| crystal | symmetry | system | theory | result |
|---|---|---|---|---|
| SrAuSn | P4/nmm | - | GGA-PBEsol | ρλ perpendicular to the c-axis 12.95 10⁻¹⁶ Ω m²; ρλ product along [001] 69.80 10⁻¹⁶ Ω m²; ν_VRH 0.315; speed of sound (longitudinal, polycrystalline) 2.974 km/s; shear sound speed (polycrystalline) 1.544 km/s; Debye temperature from elastic constants 170.4 K |
| YGa2Si2 | No. 164 | - | GGA-PBEsol | ρλ perpendicular to the c-axis 14.85 10⁻¹⁶ Ω m²; ν_VRH 0.286; speed of sound (longitudinal, polycrystalline) 5.293 km/s; shear sound speed (polycrystalline) 2.899 km/s; Debye temperature from elastic constants 357.0 K |
| ordered Zr0.5Ti0.5N | No. 166 | - | GGA-PBEsol | ρλ perpendicular to the c-axis 7.054 10⁻¹⁶ Ω m²; ρλ product along [001] 6.442 10⁻¹⁶ Ω m² |
| NbVN2 | No. 156 | - | r²SCAN | ρλ perpendicular to the c-axis 16.88 10⁻¹⁶ Ω m²; ρλ product along [001] 16.40 10⁻¹⁶ Ω m² |
| LaScNi2Al2 | No. 164 | - | GGA-PBEsol | ρλ perpendicular to the c-axis 15.92 10⁻¹⁶ Ω m²; ρλ product along [001] 19.66 10⁻¹⁶ Ω m²; ν_VRH 0.402 |
| Cu2GaAl2 | No. 164 | - | GGA-PBEsol | ρλ perpendicular to the c-axis 9.617 10⁻¹⁶ Ω m²; ρλ product along [001] 14.01 10⁻¹⁶ Ω m²; ν_VRH 0.355; speed of sound (longitudinal, polycrystalline) 5.220 km/s; shear sound speed (polycrystalline) 2.473 km/s; Debye temperature from elastic constants 339.5 K |
| SrScPd2Al | No. 119 | - | GGA-PBEsol | ρλ perpendicular to the c-axis 14.87 10⁻¹⁶ Ω m²; ρλ product along [001] 18.15 10⁻¹⁶ Ω m²; ν_VRH 0.361; speed of sound (longitudinal, polycrystalline) 4.326 km/s; shear sound speed (polycrystalline) 2.018 km/s; Debye temperature from elastic constants 244.6 K |
| Nb2MoPt | No. 123 | - | r²SCAN | ρλ perpendicular to the c-axis 8.269 10⁻¹⁶ Ω m²; ρλ product along [001] 7.439 10⁻¹⁶ Ω m² |
| TiAg2 | No. 191 | - | r²SCAN | ρλ perpendicular to the c-axis 12.24 10⁻¹⁶ Ω m²; ρλ product along [001] 7.172 10⁻¹⁶ Ω m² |
| CaF2-type NiSi2 | - | (111) in-plane biaxial strain of +3.6% | GAM | ρλ perpendicular to the c-axis 11.16 10⁻¹⁶ Ω m²; ρλ product along [001] 13.38 10⁻¹⁶ Ω m² |
| YScB4 | No. 191 | - | GGA-PBEsol | ρλ perpendicular to the c-axis 9.850 10⁻¹⁶ Ω m²; ρλ product along [001] 12.48 10⁻¹⁶ Ω m²; ν_VRH 0.132; speed of sound (longitudinal, polycrystalline) 9.678 km/s; shear sound speed (polycrystalline) 6.304 km/s; Debye temperature from elastic constants 931.3 K |
| Zr2AgAl | No. 139 | - | r²SCAN | ρλ perpendicular to the c-axis 9.618 10⁻¹⁶ Ω m² |
| ScPtAu | I4mm | - | r²SCAN | ρλ perpendicular to the c-axis 15.94 10⁻¹⁶ Ω m²; ρλ product along [001] 10.54 10⁻¹⁶ Ω m² |
| bcc W | - | uniaxial [111] strain of -0.5% | TM | ρλ perpendicular to the c-axis 8.922 10⁻¹⁶ Ω m²; ρλ product along [001] 8.971 10⁻¹⁶ Ω m²; strain energy 0.396 meV per atom; uniaxial stress (+ tensile, − compressive) -1.755 GPa |
| HfTiCN | No. 160 | - | r²SCAN | ρλ perpendicular to the c-axis 9.710 10⁻¹⁶ Ω m²; ρλ product along [001] 9.694 10⁻¹⁶ Ω m² |
| TiWAl | No. 107 | - | r²SCAN | ρλ perpendicular to the c-axis 8.671 10⁻¹⁶ Ω m²; ρλ product along [001] 32.79 10⁻¹⁶ Ω m² |